With r2SCAN on HSE06 geometries, we obtain for a defect pair of a Cl atom occupying an O lattice site and a F atom occupying an O lattice site in monoclinic ZrO2 [P2_1/c, no. 14] (charge -1, spin 1/2, on the O site with 3 Zr at a mean 2.09 Å and the O site with 3 Zr at a mean 2.09 Å, about C1 symmetry, nucleus: Zr with 5 O at 2.11 to 2.27 Å, 1 F at 2.35 Å and 1 Cl at 2.41 Å, 4.52 Å from the atom with the most spin) (remark: hardly checked against measurements for such a metal; this charge is never the stable one; much of the isotropic part may be the PAW potential's error; the isotropic part is numerically unsure by about 3 MHz; the orbital term is left out, and may be large; the isotropic part lacks core polarization; in a test radical the isotropic part was over 25% off the all-electron value) a ⁹¹Zr isotropic hyperfine coupling constant of -7.12 MHz.